Simulation summary

According to r²SCAN, quasi-harmonic to first order, CoO2 in No. 62 has an αV/3 at 300 K (r2SCAN) of 6.0 ×10⁻⁶ K⁻¹, an average linear thermal expansion coefficient from 300 to 1000 K calculated with r2SCAN of 8.1 ×10⁻⁶ K⁻¹, a r2SCAN-calculated mean Grüneisen constant at 300 K of 0.74 and a (∂P/∂T)_V at 300 K (r2SCAN) of 2.21 MPa/K.

In experiments on Cu (Fm-3m), the linear thermal expansion coefficient is 16.6 10⁻⁶/K (fcc, 298 K) and the Grüneisen parameter is 2.01 (adiabatic decompression). At the r²SCAN, quasi-harmonic to first order level, Cu in Fm-3m shows an αV/3 at 300 K (r2SCAN) of 14.7 ×10⁻⁶ K⁻¹, an average linear thermal expansion coefficient from 300 to 1000 K calculated with r2SCAN of 15.4 ×10⁻⁶ K⁻¹, a r2SCAN-calculated mean Grüneisen constant at 300 K of 2.05 and a (∂P/∂T)_V at 300 K (r2SCAN) of 7.02 MPa/K.

According to r²SCAN, quasi-harmonic to first order, Be2GeO4 in No. 58 has an αV/3 at 300 K (r2SCAN) of 7.4 ×10⁻⁶ K⁻¹, an average linear thermal expansion coefficient from 300 to 1000 K calculated with r2SCAN of 9.9 ×10⁻⁶ K⁻¹, a r2SCAN-calculated mean Grüneisen constant at 300 K of 1.53 and a (∂P/∂T)_V at 300 K (r2SCAN) of 4.76 MPa/K.

According to r²SCAN, quasi-harmonic to first order, Al3O3N in P63/m has an αV/3 at 300 K (r2SCAN) of 1.1 ×10⁻⁶ K⁻¹, an average linear thermal expansion coefficient from 300 to 1000 K calculated with r2SCAN of 2.8 ×10⁻⁶ K⁻¹, a r2SCAN-calculated mean Grüneisen constant at 300 K of 0.24 and a (∂P/∂T)_V at 300 K (r2SCAN) of 0.54 MPa/K.

At the r²SCAN, quasi-harmonic to first order level, δ-Ni3Sb shows an αV/3 at 300 K (r2SCAN) of 14.6 ×10⁻⁶ K⁻¹, an average linear thermal expansion coefficient from 300 to 1000 K calculated with r2SCAN of 15.5 ×10⁻⁶ K⁻¹, a r2SCAN-calculated mean Grüneisen constant at 300 K of 2.52 and a (∂P/∂T)_V at 300 K (r2SCAN) of 8.00 MPa/K.

At the r²SCAN, quasi-harmonic to first order level, Li3Pd2Be13 in No. 187 shows an αV/3 at 300 K (r2SCAN) of 13.1 ×10⁻⁶ K⁻¹, an average linear thermal expansion coefficient from 300 to 1000 K calculated with r2SCAN of 16.4 ×10⁻⁶ K⁻¹, a r2SCAN-calculated mean Grüneisen constant at 300 K of 1.29 and a (∂P/∂T)_V at 300 K (r2SCAN) of 3.95 MPa/K.

According to r²SCAN, quasi-harmonic to first order, MgAs2O6 in No. 162 has an αV/3 at 300 K (r2SCAN) of 8.3 ×10⁻⁶ K⁻¹, an average linear thermal expansion coefficient from 300 to 1000 K calculated with r2SCAN of 10.2 ×10⁻⁶ K⁻¹, a r2SCAN-calculated mean Grüneisen constant at 300 K of 1.19 and a (∂P/∂T)_V at 300 K (r2SCAN) of 3.33 MPa/K.

According to r²SCAN, quasi-harmonic to first order, RhTiSbO6 in P42nm has an αV/3 at 300 K (r2SCAN) of 3.8 ×10⁻⁶ K⁻¹, an average linear thermal expansion coefficient from 300 to 1000 K calculated with r2SCAN of 5.2 ×10⁻⁶ K⁻¹, a r2SCAN-calculated mean Grüneisen constant at 300 K of 0.92 and a (∂P/∂T)_V at 300 K (r2SCAN) of 2.51 MPa/K.

According to r²SCAN, quasi-harmonic to first order, Pt2HfO6 in No. 31 has an αV/3 at 300 K (r2SCAN) of 3.6 ×10⁻⁶ K⁻¹, an average linear thermal expansion coefficient from 300 to 1000 K calculated with r2SCAN of 4.9 ×10⁻⁶ K⁻¹, a r2SCAN-calculated mean Grüneisen constant at 300 K of 0.92 and a (∂P/∂T)_V at 300 K (r2SCAN) of 2.42 MPa/K.

According to r²SCAN, quasi-harmonic to first order, Sc3HfIr8Al4 in No. 221 has an αV/3 at 300 K (r2SCAN) of 7.5 ×10⁻⁶ K⁻¹, an average linear thermal expansion coefficient from 300 to 1000 K calculated with r2SCAN of 8.0 ×10⁻⁶ K⁻¹, a r2SCAN-calculated mean Grüneisen constant at 300 K of 1.89 and a (∂P/∂T)_V at 300 K (r2SCAN) of 4.81 MPa/K.

At the r²SCAN+rVV10, quasi-harmonic to first order level, zinc-blende MgTe shows an αV/3 at 300 K (r2SCAN) of 5.2 ×10⁻⁶ K⁻¹, an average linear thermal expansion coefficient from 300 to 1000 K calculated with r2SCAN of 5.9 ×10⁻⁶ K⁻¹, a r2SCAN-calculated mean Grüneisen constant at 300 K of 0.52 and a (∂P/∂T)_V at 300 K (r2SCAN) of 0.60 MPa/K.